Simulation summary

We ran CCSD(T)//ωB97X-D3(BJ) on the gas-phase dissociation GaMe(tBu) → GaMe + tBu (remark: not checked against measurements) and found that its BDE(0 K) is 1.00 eV. We ran CCSD(T)//ωB97X-D3(BJ) on the removal of one bromine atom from an isolated AlBr₃ molecule to leave AlBr₂ (remark: not checked against measurements) and found that its BDE(0 K) is 4.19 eV.